- bare (110)-oriented rutile SnO2 surface, etch step *SnBr2 + HBr(g) → *SnBr2-Br + H (on 1 O) (HBr splitting its H-Br bond; once the site has reacted with 2 HBr), 1.29 nm² slab model: HSE06-D3(BJ)//r2SCAN+rVV10 (remark: sensitive to the slab's thickness) calculated gap of the thin slab with its surface states (before the step) 1.90 eV, highest occupied level of the slab (before the step, relative to vacuum) -8.02 eV, lowest unoccupied level of the slab (before the step, relative to vacuum) -6.12 eV
- SiH2CH3 adsorbed on Si-terminated PtSi(011) (axes b < a < c) precovered with 3.8 CH3 per nm², 1.58 nm² cell: rev-vdW-DF2 (remark: this method missed its lab check on clean surfaces) formation energy (against CH4(g), SiH4(g) and H2(g)) -0.72 eV, change in adsorption energy from the clean surface (positive if weaker) 0.05 eV
- β-Si3N4(0001) with 6.0 NH2 and 6.0 NH per nm², band of the antisymmetric Si-N stretch of NH bonded to two Si (3 modes per cell) at the reacting site before the step N-H* + HfI4 → N-HfI3* + HI, 1.5 nm² cell: r2SCAN+rVV10 (remark: not checked against measurements; less sure, as it couples to atoms that were held) infrared intensity (per cell, field normal to the surface) 10 km/mol
- stibnite Sb2S3, point defect Te_S, 4c site, 3 Sb neighbors, mean distance 2.63 Å, chemical potentials giving the lowest formation energy: Δμ(Te) = -0.22 eV, Δμ(S) = -0.53 eV (elemental references): r2SCAN+rVV10 with HSE06 band edges (remark: not checked against measurements) formation energy with Fermi level at valence band top (charge +1) 0.30 eV
- YAl3N4 in Cm, Bi substituting for Al, ordered-alloy cell, site 2a, N coordination number 4, mean interatomic distance to these N atoms 1.96 Å: G0W0@r2SCAN + r2SCAN relaxation energies (remark: spin-orbit coupling matters here, and is left out; a charge may not be stable; the host's gap may be too narrow; not converged with the cell's size; not checked against measurements) transition level above valence band (0/-1) 2.83 eV, transition level above valence band (-1/-2) 2.81 eV
- Sn in I41/amd, #141, white-tin structure type, loaded in tension along [100], other stresses relaxed: r2SCAN meta-GGA strain energy (at 1% tensile strain) 0.5 meV/atom, strain energy (at 2.5% tensile strain) 3.0 meV/atom, strain energy (at 3.8% tensile strain) 6.8 meV/atom, strain energy (at 4.4% tensile strain) 9.3 meV/atom, strain energy (at 4.7% tensile strain) 10.6 meV/atom
- beta-Ga2O3 in C2/m, Cl on O's site next to Fe on Ga's site, charge +1, spin 5/2, on the O site with 3 Ga at a mean 1.91 Å and the Ga site with 6 O at a mean 2.00 Å, about C1 symmetry, nucleus: Fe with 5 O at 1.93 to 2.13 Å and 1 Cl at 2.40 Å, part of the defect and with the most spin: PBEsol on HSE06 geometries (remark: transition-metal guests' couplings missed their lab check; the orbital term is left out, and may be large) isotropic ⁵⁷Fe hyperfine coupling a -15.9 MHz, axial ⁵⁷Fe hyperfine coupling b (A∥ = a + 2b) -0.15 MHz
- amorphous multicomponent oxide with In, Ga and Zn cations in a mole ratio of 2:3:1, In atom (bonded to 5 O at 2.07 to 2.24 Å), non-defective cell, melt-quench realization 4: r2SCAN meta-GGA (remark: such values missed their lab check, which had only other elements; a learned potential made the glass) quadrupole coupling C_Q of ¹¹⁵In 326 MHz, field-gradient asymmetry η 0.22